First-principles data

DFT (PBEsol) run on TiZnAl2 (I4/mmm) finished: elastic stiffness c13 = 58.68 GPa, elastic stiffness c33 = 198.9 GPa, elastic stiffness c44 = 74.15 GPa, ħω_p (directional average) = 4.831 eV, ħω_p,ab = 4.858 eV, Drude plasma frequency for light polarized along c = 4.777 eV
DFT (PBEsol) run on NbNi2Mg (P4/mmm) finished: elastic stiffness c13 = 74.27 GPa, elastic stiffness c33 = 167.5 GPa, elastic stiffness c44 = 47.66 GPa, ħω_p (directional average) = 4.359 eV, ħω_p,ab = 4.512 eV, Drude plasma frequency for light polarized along c = 4.036 eV
DFT (PBEsol) run on Ba3Se2Te (P-3m1) finished: elastic stiffness c13 = 28.19 GPa, elastic stiffness c33 = 55.70 GPa, elastic stiffness c44 = 30.02 GPa, νH = 0.264, polycrystalline longitudinal sound velocity = 3.555 km s⁻¹, vt (polycrystal) = 2.014 km s⁻¹
DFT (PBEsol) run on CaCd2ZnTe4 (I-4) finished: elastic stiffness c13 = 34.48 GPa, elastic stiffness c33 = 50.02 GPa, elastic stiffness c44 = 10.36 GPa, νH = 0.392, polycrystalline longitudinal sound velocity = 3.157 km s⁻¹, vt (polycrystal) = 1.331 km s⁻¹
DFT (r2SCAN) run on In2GaAl2As5 (I-4m2) finished: elastic stiffness c13 = 50.58 GPa, elastic stiffness c33 = 101.9 GPa, elastic stiffness c44 = 48.76 GPa, νH = 0.264, Vickers hardness HV from an empirical formula = 5.735 GPa, polycrystalline longitudinal sound velocity = 4.944 km s⁻¹
DFT (PBEsol) run on MgWRu2 (P4/mmm) finished: elastic stiffness c13 = 117.3 GPa, elastic stiffness c33 = 260.7 GPa, elastic stiffness c44 = 109.1 GPa, ħω_p (directional average) = 4.096 eV, ħω_p,ab = 4.717 eV, Drude plasma frequency for light polarized along c = 2.414 eV
DFT (PBEsol) run on ordered PdS0.5Se0.5 (P-4m2) finished: elastic stiffness c13 = 105.3 GPa, elastic stiffness c33 = 225.0 GPa, elastic stiffness c44 = 9.71 GPa, νH = 0.427, polycrystalline longitudinal sound velocity = 4.285 km s⁻¹, vt (polycrystal) = 1.527 km s⁻¹
DFT (LDA) run on YCuS2 (P3m1) finished: elastic stiffness c13 = 58.57 GPa, elastic stiffness c33 = 171.4 GPa, elastic stiffness c44 = 29.07 GPa, νH = 0.310, polycrystalline longitudinal sound velocity = 5.584 km s⁻¹, vt (polycrystal) = 2.928 km s⁻¹